[r2SCAN+rVV10] 1L-ZrS₂/1L-phosphorene (remark: unreliable, as it has next to no gap): E_bind = 16.4 meV/Å^2, interlayer spacing = 3.39 Å, interface dipole Δ = 0.121 eV
[r2SCAN+rVV10 with HSE06 band edges] Cs₂O(0001) [R3̄m] with a Li₂O(111) [Fm3̄m] overlayer: valence band lineup (Li₂O measured from Cs₂O) = -2.53 eV, conduction band lineup (Li₂O measured from Cs₂O) = 1.87 eV
[r²SCAN] Sc₂BO (P3̄m1, No. 164) (remark: the crystal is unstable): energy released on reaction with solid magnesium = 0.34 eV per Mg atom
[r2SCAN with hybrid band edges] amorphous Lu0.6P0.4O1.9 on 4H-SiC (remark: a learned potential made the glass; this method failed a lab check: barrier for electrons): conduction band lineup (Lu₀.₆P₀.₄O₁.₉ measured from 4H-SiC) = 2.15 eV
[r2SCAN+rVV10] Ba₂ZrO₄(001) [I4/mmm] covered by CoSn₂(101) [I4/mcm] (remark: this method failed a lab check: work of separation): work of separation = 0.709 J m-2
[r²SCAN] KC9 (P-62m): net spin moment = 0.00 μ_B/atom
[HSE06 with spin–orbit coupling] junction between Ga₀.₆₈₇₅In₀.₃₁₂₅As and Al₀.₆₂₅Ga₀.₃₇₅As₀.₅Sb₀.₅ (substrate: In₀.₃₇₅Al₀.₆₂₅As(001)): conduction band lineup (Al0.625Ga0.375As0.5Sb0.5 measured from Ga0.6875In0.3125As) = 0.904 eV, valence band lineup (Ga0.6875In0.3125As measured from Al0.625Ga0.375As0.5Sb0.5) = -0.143 eV, calculated band gap Eg of Ga0.6875In0.3125As = 0.719 eV, calculated band gap Eg of Al₀.₆₂₅Ga₀.₃₇₅As₀.₅Sb₀.₅ = 1.48 eV
[r2SCAN+rVV10] Cd₇SnTe₈ (F4̄3m, No. 216): density = 5.56 g/cm^3, formation energy ΔEcp relative to the most competing phases = 71 meV per atom, cohesive energy (E_coh) = 2.45 eV per atom
[r2SCAN+rVV10] Fm-3m Ag(111) on Fm-3m Al(111): work of separation = 2.32 J m-2, shortest interfacial contact distance = 2.76 Å, work function of Ag minus that of Al = 0.499 eV
[r2SCAN+rVV10] RbDyO₂(101̄1) [R3̄m] covered by BeO(101̄0) [P6₃mc]: work of separation = 0.244 J m-2, shortest interfacial contact distance = 2.84 Å, interface dipole Δ = 1.32 eV
[r2SCAN+rVV10] MgI₂(0001) [P3̄m1] covered by Ru₅Si₃(110) [Pbam]: shortest interfacial contact distance = 2.74 Å, interface dipole Δ = 1.24 eV
[r2SCAN+rVV10 with HSE06 band edges] Ta₂C(0001) [P3̄m1]/BP(111)B [F4̄3m], fit 2 (remark: this method failed a lab check: a barrier's change between two metals on one substrate): electron Schottky barrier = 1.44 eV, hole Schottky barrier = 0.506 eV